Calculated properties

crystal; system; functional; remark; smallest bonded W–W distance [angstrom]; max. W-W bond distance [angstrom]; distance from W to the nearest C atom of the adsorbate [angstrom]; d_max(W–C_ads) [angstrom]; tungsten–ruthenium bond distance to the adsorbate [angstrom]
bare W(110) surface; "surface W atom (bonded to 10 W, and to 2 C and Ru of the adsorbate; 0.1 Å above the adsorbate-free surface's top heavy atom) beside intact adsorbed RuCp2, surface coverage 0.88 nm⁻²"; r2SCAN+rVV10; partly dissociated, with a bond stretched by over 18%; 2.69; 3.22; 2.23; 2.27; 2.88